DFT results

We ran DFT (PBEsol) on BaAl₄ (100) [I4/mmm, No. 139] (d_slab = 4.5 Å) and found that its average distance from each atom to its closest neighbor is 2.828 Å, its slab thickness d between the centres of the outermost atoms is 2.778 Å and its shortest interatomic contact is 2.619 Å.
We ran DFT (PBEsol) on RuIr (112̄0) [P6̄m2, No. 187] (d_slab = 6.8 Å) and found that its average distance from each atom to its closest neighbor is 2.576 Å, its slab thickness d between the centres of the outermost atoms is 5.150 Å and its shortest interatomic contact is 2.570 Å.
When a sheet of LiBiCl2Br2 [Cmmm] (2 layers) is calculated with PBE+D3(BJ), the average distance from each atom to its closest neighbor is 2.664 Å, the z_max − z_min of the atomic positions is 9.173 Å and the average spacing between adjacent layers is 5.005 Å.
When the (001) surface of SnGeO4 [P21/c] (7.6 Å film) is calculated with DFT (PBEsol), the average distance from each atom to its closest neighbor is 1.873 Å, the slab thickness d between the centres of the outermost atoms is 6.814 Å and the shortest interatomic contact is 1.770 Å.
When Pb₃STe₂ (100) [I4/mmm, No. 139] (d_slab = 11.1 Å) is calculated with DFT (PBEsol), the average distance from each atom to its closest neighbor is 2.984 Å, the slab thickness d between the centres of the outermost atoms is 9.148 Å and the shortest interatomic contact is 2.856 Å.
We ran DFT (PBE) on PbSnSeTe (112̄0) [R3m, No. 160] (d_slab = 4.5 Å) and found that its average distance from each atom to its closest neighbor is 2.845 Å, its slab thickness d between the centres of the outermost atoms is 2.236 Å and its shortest interatomic contact is 2.763 Å.
When Cd₂SSe (112̄0) [P3m1, No. 156] (d_slab = 8.4 Å) is calculated with DFT (PBEsol), the average distance from each atom to its closest neighbor is 2.510 Å, the slab thickness d between the centres of the outermost atoms is 6.953 Å and the shortest interatomic contact is 2.450 Å.
We ran DFT (PBEsol) on CaF2-type NiSi₂ (111) (d_slab = 9.3 Å) and found that its average distance from each atom to its closest neighbor is 2.311 Å, its slab thickness d between the centres of the outermost atoms is 7.554 Å and its shortest interatomic contact is 2.300 Å.
We ran DFT (PBEsol) on GaNb₄Se₈ (001) [F4̄3m, No. 216] (d_slab = 5.2 Å) and found that its average distance from each atom to its closest neighbor is 2.511 Å, its slab thickness d between the centres of the outermost atoms is 3.372 Å and its shortest interatomic contact is 2.463 Å.
We ran DFT (PBE) on a (0001) film of Re3Ni (about 9 Å thick, with Pt for the outermost Ni) and found that its average distance from each atom to its closest neighbor is 2.610 Å, its z_max − z_min of the atomic positions is 6.773 Å and its minimum distance d_min from a substitution site to any atom in the rest of the slab is 2.709 Å.
When the (010) surface of GaAl2N3 [Imm2] (4.7 Å film) is calculated with DFT (PBEsol), the average distance from each atom to its closest neighbor is 1.835 Å, the slab thickness d between the centres of the outermost atoms is 3.228 Å and the shortest interatomic contact is 1.794 Å.
When Heusler TaRu₂Al (110) [Fm3̄m, No. 225] (d_slab = 4.3 Å) is calculated with DFT (PBEsol), the average distance from each atom to its closest neighbor is 2.516 Å, the slab thickness d between the centres of the outermost atoms is 2.297 Å and the shortest interatomic contact is 2.479 Å.
We ran PBE+D3(BJ) on a nanosheet of ScNbPTe₂ [R3m, No. 160] (3L) and found that its average distance from each atom to its closest neighbor is 2.658 Å, its z_max − z_min of the atomic positions is 26.11 Å and its average spacing between adjacent layers is 9.694 Å.
When AuNiPdSn (112̄0) [P3m1, No. 156] (d_slab = 6.0 Å) is calculated with DFT (PBEsol), the average distance from each atom to its closest neighbor is 2.500 Å, the slab thickness d between the centres of the outermost atoms is 4.483 Å and the shortest interatomic contact is 2.444 Å.
We ran DFT (PBEsol) on In₂AlP₂Sb (100) [Imm2, No. 44] (d_slab = 4.2 Å) and found that its average distance from each atom to its closest neighbor is 2.452 Å, its slab thickness d between the centres of the outermost atoms is 3.775 Å and its shortest interatomic contact is 2.294 Å.
We ran DFT (PBEsol) on In₂BSb₃ (100) [Imm2, No. 44] (d_slab = 4.2 Å) and found that its average distance from each atom to its closest neighbor is 2.412 Å, its slab thickness d between the centres of the outermost atoms is 2.776 Å and its shortest interatomic contact is 2.201 Å.
When α-Sr₂VO₄ (001) (d_slab = 6.4 Å) is calculated with DFT (PBE), the average distance from each atom to its closest neighbor is 2.145 Å, the slab thickness d between the centres of the outermost atoms is 3.973 Å and the shortest interatomic contact is 1.913 Å.
We ran DFT (PBEsol) on GeNiSi (110) [F4̄3m, No. 216] (d_slab = 5.9 Å) and found that its average distance from each atom to its closest neighbor is 2.363 Å, its slab thickness d between the centres of the outermost atoms is 4.231 Å and its shortest interatomic contact is 2.302 Å.
When the (111) surface of Mg3Sn [Pm-3m] (5.1 Å film) is calculated with DFT (PBEsol), the average distance from each atom to its closest neighbor is 3.098 Å, the slab thickness d between the centres of the outermost atoms is 2.623 Å and the shortest interatomic contact is 3.098 Å.
We ran r2SCAN meta-GGA on tetragonal YOF (100) (d_slab = 3.8 Å) and found that its average distance from each atom to its closest neighbor is 2.147 Å, its slab thickness d between the centres of the outermost atoms is 1.996 Å and its shortest interatomic contact is 2.111 Å.
When the (11-20) surface of CuInO2 [R3m] (5.2 Å film) is calculated with DFT (PBE), the average distance from each atom to its closest neighbor is 1.951 Å, the slab thickness d between the centres of the outermost atoms is 3.611 Å and the shortest interatomic contact is 1.838 Å.
When In₄GaP₄As (010) [Cm, No. 8] (d_slab = 6.2 Å) is calculated with DFT (PBEsol), the average distance from each atom to its closest neighbor is 2.471 Å, the slab thickness d between the centres of the outermost atoms is 4.855 Å and the shortest interatomic contact is 2.320 Å.
We ran DFT (PBEsol) on a nanosheet of Pb₄SO₃ and found that its average distance from each atom to its closest neighbor is 2.360 Å, its z_max − z_min of the atomic positions is 2.459 Å, its cell parameter a is 5.957 Å, its mean O–neighbor distance (4 nearest neighbors) is 2.390 Å and its mean S–neighbor distance (4 nearest neighbors) is 2.606 Å.
We ran DFT (PBEsol) on half-Heusler DyPtBi (110) (d_slab = 4.7 Å) and found that its average distance from each atom to its closest neighbor is 2.709 Å, its slab thickness d between the centres of the outermost atoms is 2.649 Å and its shortest interatomic contact is 2.658 Å.